Simulation summary

HSE06 ΔSCF on r²SCAN geometries gives an In atom (neighbours O at 2.09, 2.12, 2.18 and 2.18 Å; H at 1.81 Å; nearest metal Zn at 2.87 Å; 1.81 Å from the defect) at interstitial H (charge -1; as H on metal; nearest metals In at 1.8 Å, Zn at 1.9 Å, Ga at 2.7 Å, Zn at 2.8 Å and In at 3.6 Å) in amorphous oxide with a metal composition of In:Ga:Zn = 2:1:2 (remark: not checked against measurements; a learned potential made the glass; usually not the lowest form at this charge; includes a lasting rearrangement of the glass; without the cell's charged background, about 0.2 eV higher per unit of positive charge) a core-level In 3d binding-energy shift (relative to its element's mean in the defect-free film) of 0.09 eV.

DFT (r2SCAN) predicts that an additional B atom in a-Ti42Si8N50 (in one cell, at the highest saddle of the easiest endless path, with nearby atoms N 1.50, N 1.52, Ti 2.13, Ti 2.13, Ti 2.27, Ti 2.34, Ti 2.47, Ti 2.65 Å away) (remark: a learned potential made the glass) has a Bader charge of B of 0.50 e, a rough partial volume of B of 15.4 Å³ and a largest displacement of a host atom (one of Ti) of 0.76 Å.

r²SCAN-D4//ωB97X-D3(BJ) predicts that the gas-phase protolysis GeH3OH + H2O → GeH2(OH)2 + H2 has a reaction enthalpy at 298 K of -39.9 kJ/mol.

harmonic transition-state theory on rev-vdW-DF2 predicts that SiHOC(CF3)(CHC(CF3)(O))* → SiOC(CF3)(CHC(CF3)(O))* + H* on Cu(111) (remark: this method missed its lab check on barriers; a lower path, on which other bonds change too, may exist) has a log10 of the forward rate constant in s⁻¹ (200 °C) of 6.9, a log10 of the forward rate constant in s⁻¹ (300 °C) of 8.1, a log10 of the forward rate constant in s⁻¹ (400 °C) of 8.9 and a log10 of the backward rate constant in s⁻¹ (300 °C, per site at unit coverages) of 9.9.

DD-RSH-CAM predicts that a Pb-on-Cd substitution in ordered Mg0.75Cd0.25Te in P-43m, no. 215 (alloy with an ordered atomic arrangement) has a distance from the Pb atom to its nearest neighbour, Te (charge +2) of 2.87 Å, a displacement of the Pb atom from the lattice site (charge +2) of 0.00 Å, a distance from the Pb atom to its nearest neighbour, Te (charge +1) of 2.99 Å, a displacement of the Pb atom from the lattice site (charge +1) of 0.01 Å, a distance from the Pb atom to its nearest neighbour, Te (charge 0) of 3.07 Å and a displacement of the Pb atom from the lattice site (charge 0) of 0.01 Å.

DFT (r2SCAN) gives layered hexagonal (held flat) AlN with Y on 8.33% of the cation sites (clamped to the wurtzite phase's (0001) plane at +2% biaxial strain, one quasi-random Al44Y4N48 cell) (remark: not checked against measurements) an energy relative to the wurtzite film of 277.2 meV per formula unit.

r²SCAN+rVV10 gives Hf0.5Zr0.5O2:N in the monoclinic P21/c phase, N on 3.12% of the anion sublattice, compensating V_O on 1.56% of sites (film constrained in plane to the (111) net of the polar phase, biaxially strained by +2%, own lowest-energy orientation, alloy modeled by one Hf16Zr16O61N2 SQS) a mean Born effective charge of Hf of 5.14 e, a mean Born effective charge of Zr of 5.25 e, a mean Born effective charge of O of -2.62 e and a mean Born effective charge of N of -3.11 e.

LAK on r²SCAN geometries predicts that an O atom (bonded to 2 Ga and 2 Zn; 2.67 Å from the defect) at interstitial H (charge -1; as H on metal; nearest metals Zn at 1.6 Å, Zn at 1.6 Å, Ga at 2.7 Å, Ga at 3.0 Å and Ga at 3.4 Å) in amorphous Ga-Zn oxide (Ga:Zn = 1:1) (remark: such values missed their lab check; a learned potential made the glass; usually not the lowest form at this charge; includes a lasting rearrangement of the glass) has a quadrupole coupling C_Q of ¹⁷O of -2.33 MHz.

HSE06-D3(BJ) on r²SCAN+rVV10 geometries gives a bilayer of BiTeCl (Te-Bi-Cl from the bottom) in AbC AcB stacking (anion positions in capital letters, lowest atomic plane first) (remark: not checked against measurements) an electrostatic potential step (vacuum above minus below) of -2072.3 mV.

DD-r²SCAN predicts that a pair made of an As-on-Si substitution and a vacancy on the Si sublattice in 4H-silicon carbide (ground-state configuration in each charge state) (remark: not checked against measurements) has a relaxation volume (charge -2, Fermi level at the valence band top) of 5.9 Å³, a relaxation volume (charge -2, Fermi level at the conduction band bottom) of 4.9 Å³, a slope of the formation energy with tensile biaxial strain in the (001) plane (charge -2, Fermi level at the valence band top) of -81 meV/%, a slope of the formation energy with tensile strain under uniaxial stress along [100] (charge -2, Fermi level at the valence band top, minimum over orientations) of -62 meV/% and a slope of the formation energy with tensile strain under uniaxial stress along [100] (charge -2, Fermi level at the valence band top, maximum over orientations) of -15 meV/%.

DD-r²SCAN predicts that a pair made of a Zr-on-Y substitution and a vacancy on the Y sublattice in bixbyite yttrium oxide (ground-state configuration in each charge state) (remark: not checked against measurements) has a relaxation volume (charge -2, Fermi level at the valence band top) of 3.2 Å³, a relaxation volume (charge -2, Fermi level at the conduction band bottom) of -6.1 Å³, a slope of the formation energy with tensile biaxial strain in the (001) plane (charge -2, Fermi level at the valence band top, minimum over orientations) of -61 meV/%, a slope of the formation energy with tensile biaxial strain in the (001) plane (charge -2, Fermi level at the valence band top, maximum over orientations) of -7 meV/%, a slope of the formation energy with tensile strain under uniaxial stress along [110] (charge -2, Fermi level at the valence band top, minimum over orientations) of -67 meV/% and a slope of the formation energy with tensile strain under uniaxial stress along [110] (charge -2, Fermi level at the valence band top, maximum over orientations) of 46 meV/%.

r²SCAN+rVV10 predicts that the ligand transfer F* + AlH(CH3)2 → H* + AlF(CH3)2, which hands H to a top In atom (originally bonded to 3 O and 3 F) on fluorinated bixbyite In2O3(111), with 3.4 F per nm² (1.78 nm² cell) (remark: this method missed its lab check on barriers; a higher saddle may lie on the way; a lower path may exist; the barrier may be largely the molecule's release from another site) has a transition-state energy (relative to the separated reactants) of -1.23 eV and a reverse barrier (from the adsorbed products) of 0.51 eV.